DFT results

Task: estimate the MN12-SX result for Sr3GeO (Pnma) (at 6 GPa).
Answer: refractive index at 193 nm 1.347 and extinction coefficient at 193 nm 1.368